{"compound": "AuHf2Rh2", "space_group": "P4/mbm, tetragonal", "system": "(101) surface plane, 10.3 Å thick", "method": "DFT (PBEsol)", "work function [eV]": 3.84}